At the r²SCAN level, Ca2Ga2SiO6(OH)2 (I-42m) shows a rms displacement along one axis (Ca, 0 K) of 5.0 pm, a rms displacement along one axis (Ca, 300 K) of 9.5 pm, a rms displacement along one axis (Ga, 0 K) of 3.8 pm and a rms displacement along one axis (Ga, 300 K) of 7.5 pm.
At the r²SCAN level, BaSr3Ti4O12 (I4mm) shows a rms displacement along one axis (O, 0 K) of 5.9 pm, a rms displacement along one axis (O, 300 K) of 8.8 pm, a rms displacement along one axis (Ti, 0 K) of 3.9 pm, a rms displacement along one axis (Ti, 300 K) of 6.6 pm, a rms displacement along one axis (Sr, 0 K) of 4.2 pm and a rms displacement along one axis (Sr, 300 K) of 8.9 pm.
According to r²SCAN, RbNa2SmI6 (R3) has a rms displacement along one axis (Na, 0 K) of 8.1 pm, a rms displacement along one axis (Na, 300 K) of 20.5 pm, a rms displacement along one axis (Rb, 0 K) of 6.4 pm, a rms displacement along one axis (Rb, 300 K) of 24.9 pm, a rms displacement along one axis (I, 0 K) of 5.5 pm and a rms displacement along one axis (I, 300 K) of 21.6 pm.
At the r²SCAN level, Sr2SnS4 (Ama2) shows a rms displacement along one axis (S, 0 K) of 5.6 pm, a rms displacement along one axis (S, 300 K) of 11.9 pm, a rms displacement along one axis (Sr, 0 K) of 5.0 pm, a rms displacement along one axis (Sr, 300 K) of 14.0 pm, a rms displacement along one axis (Sn, 0 K) of 3.9 pm and a rms displacement along one axis (Sn, 300 K) of 10.3 pm.
According to r²SCAN, ordered ZnSe0.5S0.5 (P-4m2) has a rms displacement along one axis (S, 0 K) of 4.9 pm, a rms displacement along one axis (S, 300 K) of 9.0 pm, a rms displacement along one axis (Zn, 0 K) of 4.7 pm, a rms displacement along one axis (Zn, 300 K) of 10.5 pm, a rms displacement along one axis (Se, 0 K) of 4.1 pm and a rms displacement along one axis (Se, 300 K) of 9.0 pm.
At the r²SCAN level, SrZn2As2 (P-3m1) shows a rms displacement along one axis (Zn, 0 K) of 4.9 pm, a rms displacement along one axis (Zn, 300 K) of 10.7 pm, a rms displacement along one axis (As, 0 K) of 4.1 pm, a rms displacement along one axis (As, 300 K) of 8.9 pm, a rms displacement along one axis (Sr, 0 K) of 4.3 pm and a rms displacement along one axis (Sr, 300 K) of 9.6 pm.
According to r²SCAN, ordered Hf0.25Zr0.75O2 (P1) has a rms displacement along one axis (O, 0 K) of 5.3 pm, a rms displacement along one axis (O, 300 K) of 7.1 pm, a rms displacement along one axis (Zr, 0 K) of 3.2 pm, a rms displacement along one axis (Zr, 300 K) of 5.7 pm, a rms displacement along one axis (Hf, 0 K) of 2.7 pm and a rms displacement along one axis (Hf, 300 K) of 5.5 pm.
According to r²SCAN, AgCd2GaSe2S2 (Cm) has a rms displacement along one axis (S, 0 K) of 5.5 pm, a rms displacement along one axis (S, 300 K) of 13.4 pm, a rms displacement along one axis (Ga, 0 K) of 4.7 pm, a rms displacement along one axis (Ga, 300 K) of 12.1 pm, a rms displacement along one axis (Se, 0 K) of 4.7 pm and a rms displacement along one axis (Se, 300 K) of 14.2 pm.
According to r²SCAN, Al5C3N (P63/mmc) has a rms displacement along one axis (C, 0 K) of 5.2 pm, a rms displacement along one axis (C, 300 K) of 6.3 pm, a rms displacement along one axis (N, 0 K) of 4.8 pm, a rms displacement along one axis (N, 300 K) of 5.9 pm, a rms displacement along one axis (Al, 0 K) of 4.6 pm and a rms displacement along one axis (Al, 300 K) of 6.6 pm.
At the r²SCAN level, rhombohedral tetraboron carbide shows a rms displacement along one axis (B, 0 K) of 4.9 pm, a rms displacement along one axis (B, 300 K) of 5.5 pm, a rms displacement along one axis (C, 0 K) of 4.8 pm and a rms displacement along one axis (C, 300 K) of 5.6 pm.
At the r²SCAN level, ordered In0.5Al0.5Sb (P-4m2) shows a rms displacement along one axis (Al, 0 K) of 5.5 pm, a rms displacement along one axis (Al, 300 K) of 11.1 pm, a rms displacement along one axis (In, 0 K) of 4.3 pm, a rms displacement along one axis (In, 300 K) of 11.7 pm, a rms displacement along one axis (Sb, 0 K) of 4.0 pm and a rms displacement along one axis (Sb, 300 K) of 10.6 pm.
At the r²SCAN level, ErBiSe3 (P21/m) shows a rms displacement along one axis (Se, 0 K) of 4.5 pm, a rms displacement along one axis (Se, 300 K) of 11.3 pm, a rms displacement along one axis (Er, 0 K) of 3.7 pm, a rms displacement along one axis (Er, 300 K) of 10.6 pm, a rms displacement along one axis (Bi, 0 K) of 3.8 pm and a rms displacement along one axis (Bi, 300 K) of 12.5 pm.